Calculated properties

crystal, space group, system, functional, remark, result
NiRh3, #47, "(110) face, d_slab = 6.5 Å", HSE06 hybrid DFT, doubtful: it includes the strain energy of another functional's geometry, surface energy 1.19 J/m²
Hf2CrN3, Immm, "(001) surface, 4.6 Å film", HSEsol, -, calculated band gap 0.00 eV
TiTaNb, P3m1, "W substituting for Ti, 1 in 9", DFT (PBEsol), -, density of states within about 0.4 eV of the Fermi level 1.420 states/eV per atom
Ag4CO6Si, #6, -, vdW-DF2, -, volume 13.9 Å³ per atom